Computed values

Formula  Space group  Functional  Result
cubic Pd₂CuGa  Fm3̄m, no. 225  DFT (r2SCAN)  mean Bader charge (Pd) -0.43 e; mean Bader charge (Cu) 0.23 e; mean Bader charge (Ga) 0.63 e
Li2Pb3ThTe6  C2/m  r2SCAN+rVV10  quadrupole coupling size (Th) 307 MHz; highest NQR line (Th) 89.2 MHz
triclinic Y₆PdBr₁₀  P1̄, no. 2  r2SCAN+rVV10  hole mass (at 8° from b) 0.64 m_e; hole mass (at 22° from the normal to the bc plane) 1.7 m_e; hole mass (at 8° from the normal to the ab plane) 4.4 m_e
RbAgS3  C2/c  r2SCAN+rVV10 shifted to the HSE06 gap  refractive index at 589 nm (at 26° from c) 2.25; refractive index at 589 nm (along b) 2.42; refractive index at 589 nm (at 44° from a) 2.99
monoclinic Na₂PrSmSe₄  P2/m, no. 10  r2SCAN+rVV10  electron density of states mass 0.89 m_e; effective density of conduction states at 300 K 2.1e+19 per cm³; distance to the next conduction band 0.03 eV; hole mass 1.1 m_e; hole density of states mass 3.5 m_e; effective density of valence states at 300 K 1.6e+20 per cm³
orthorhombic Y₃Zn₄Sn₄  Immm, no. 71  DFT (r2SCAN)  states at the Fermi level per eV per atom of its element (Y 4d) 0.67; states at the Fermi level per eV per atom of its element (Zn 3d) 0.008; states at the Fermi level per eV per atom of its element (Sn 5s) 0.011; states at the Fermi level per eV per atom of its element (Sn 5p) 0.14
rhombohedral Bi₅Ga₃Cl₁₂  R3̄c, no. 167  r2SCAN with spin–orbit coupling  valence spin splitting 0.00 meV; valence spin splitting coefficient α 0.00 eV Å; conduction spin splitting 0.00 meV; conduction spin splitting coefficient α 0.00 eV Å
monoclinic Tl₂Bi₂US₆  C2/m, no. 12  r2SCAN+rVV10 shifted to the HSE06 gap  refractive index at long wavelengths 2.73; electronic permittivity 7.48; refractive index at 589 nm 2.96; birefringence at long wavelengths 0.143; birefringence at 589 nm 0.187; onset of direct absorption at 1 per μm 2.31 eV
rhombohedral Sr₃YCrO₆  R3̄c, no. 167  r2SCAN+U  electron density of states mass 4.4 m_e; effective density of conduction states at 300 K 2.3e+20 per cm³; distance to the next conduction band of its spin 0.17 eV; hole mass 12 m_e; hole density of states mass 15 m_e; effective density of valence states at 300 K 1.5e+21 per cm³
triclinic C₄₀H₂₄CuN₆O₆  P1̄, no. 2  r2SCAN+rVV10  elastic constant (C45) 2.0 GPa; elastic constant (C46) 1.2 GPa; elastic constant (C56) 5.2 GPa
H2Te  P21/m  r2SCAN+rVV10  plasma frequency 5.89 eV; rms Fermi velocity 14.0 ×10⁵ m/s; resistivity times mean free path 20.3 ×10⁻¹⁶ Ω m²; lowest plasma frequency 0.25 eV; highest plasma frequency 8.02 eV; resistivity times mean free path along best axis 12.4 ×10⁻¹⁶ Ω m²
monoclinic Cs₂Pm₂PaSe₆  C2/m, no. 12  r2SCAN+rVV10  site moments without 4f moments (Pa) 0.96 μB
tetragonal SrPdIn₆  P4/mmm, no. 123  DFT (r2SCAN)  states at the Fermi level per eV per atom of its element (Sr 4d) 0.28; states at the Fermi level per eV per atom of its element (Pd 4d) 0.13; states at the Fermi level per eV per atom of its element (In 5s) 0.064; states at the Fermi level per eV per atom of its element (In 5p) 0.27
tetragonal YAgGa₅  P4/mmm, no. 123  DFT (r2SCAN)  calculated band gap 0.00 eV
monoclinic K₃Tb₂SbTe₆  C2/m, no. 12  r2SCAN+rVV10  formation energy -1.31 eV per atom
tetragonal CsRbFeF₆  I4̄m2, no. 119  r2SCAN+U  calculated band gap 0.59 eV
orthorhombic Ag₅PTe₂Se₄  Amm2, no. 38  r2SCAN+rVV10  permittivity at 633 nm (ε1) 10; permittivity at 633 nm (ε2) 9.3
tetragonal Mn₃Rh₄Sb  I4/mmm, no. 139  DFT (r2SCAN)  reflectance (450 nm) 44 %; reflectance (550 nm) 52 %; reflectance (633 nm) 51 %; reflectance (650 nm) 51 %
monoclinic Sm₃Si₂O₆Cl₅  C2/m, no. 12  DFT (r2SCAN)  electron mass (along b) 0.68 m_e; electron mass (along a) 4.6 m_e; electron mass (normal to the ab plane) 20 m_e
rhombohedral RbSn₂(AsO₄)₃  R3̄c, no. 167  r2SCAN shifted to the HSE06 gap  refractive index at long wavelengths 1.69; electronic permittivity 2.85; refractive index at 589 nm 1.71; birefringence at long wavelengths 0.020; birefringence at 589 nm 0.021; Abbe number 44
Li3CeNp2Se6  C2/m  DFT (r2SCAN)  electron density of states mass 0.75 m_e; effective density of conduction states at 300 K 1.6e+19 per cm³; distance to the next conduction band of its spin 0.23 eV; distance to the conduction bottom of the other spin 0.46 eV; hole density of states mass 16 m_e; effective density of valence states at 300 K 1.6e+21 per cm³
tetragonal Hf₃VPd₁₂  P4/mmm, no. 123  DFT (r2SCAN)  magnetisation 0.087 T; spin polarisation at Fermi level 56 %
HoAu3  Pmmn  DFT (r2SCAN)  interband ε2 (3 eV) 6.9; interband ε2 (5 eV) 7.2
rhombohedral CaSn₂I₆  R3̄m, no. 166  r2SCAN+rVV10 shifted to the HSE06 gap  calculated onset above band gap 0.21 eV; onset of direct absorption at 10 per μm 3.28 eV; direct absorption at 589 nm 0.00 per μm; efficiency of an ideal solar cell 0.5 μm thick by direct absorption 8.6 %